According to DFT (r2SCAN), Ho2NiPt7 (space group P4/mmm) (remark: 4f moments left out; the magnetic order is undecided) has a magnetization M of 0.00 μB per atom. According to r²SCAN+rVV10, Zr3Cd (space group P4/mmm) has a magnetization M of 0.00 μB per atom. According to DFT (r2SCAN), ScMgHg2 (space group Fm-3m) has a magnetization M of 0.00 μB per atom. At the DFT (r2SCAN) level, LiPbGaF6 (space group P-31c) shows a magnetization M of 0.00 μB per atom. According to DFT (r2SCAN), Sc3NiSi6 (space group Amm2) has a magnetization M of 0.00 μB per atom. According to DFT (PBE), K3AuSe2 (space group R-3c) has a magnetization M of 0.00 μB per atom. At the r²SCAN+rVV10 level, LiAg2VO4 (space group I-4) shows a magnetization M of 0.00 μB per atom. At the DFT (r2SCAN) level, Na4MgSi2Se6 (space group C2) shows a magnetization M of 0.00 μB per atom. According to DFT (PBE), Ti3AuO (space group Pm-3m) has a magnetization M of 0.23 μB per atom. At the DFT (r2SCAN) level, NaCuV2O6 (space group R3) shows a magnetization M of 0.00 μB per atom. At the DFT (r2SCAN) level, Sr3Os2O9 (space group R-3m) shows a magnetization M of 0.00 μB per atom. At the DFT (r2SCAN) level, LiTlF2 (space group P4/nmm) shows a magnetization M of 0.00 μB per atom.